First-principles data

Cl at the Σ3 (110) twist grain boundary in bcc Mo (substituting for Mo, 4.75 solute atoms per nm²) was studied in r²SCAN, where its minimum Cl-Mo distance equals 2.57 Å, its shortest Cl–Cl interatomic distance equals 2.73 Å, its net atomic charge of the Cl solute from Bader analysis equals -0.74 e and its additional expansion perpendicular to the boundary plane vs. the clean boundary equals -0.04 Å.